Calculated properties

Calculations on CaSnTeO6 (P312, #149) with r2SCAN (remark: doubtful) yield a mean lattice thermal conductivity at 300 K of 9.872 W/(m K) and a lattice thermal conductivity across the c axis at 300 K of 12.31 W/(m K).

Calculations on Ag2CdSiSe2S2 (Pc, #7) with WC (remark: doubtful: it includes the strain energy of another functional's geometry) yield an energy of mixing from Ag2CdSiS4 and Ag2CdSiSe4 in the Pmn21 structure of 1.035 meV/atom.

With r2SCAN, we obtain for AgIn2AsS2 (I-4m2) a formation energy of -0.5 eV per atom.

Calculations on Mo8FeW (P-1, #2) with rev-vdW-DF2 (remark: not the ground state) yield a density of states within about 0.2 eV of the Fermi level of 0.714 states/eV per atom, a spin polarisation near the Fermi level of 9.88 % and a largest spin moment on one atom of 2.290 μB.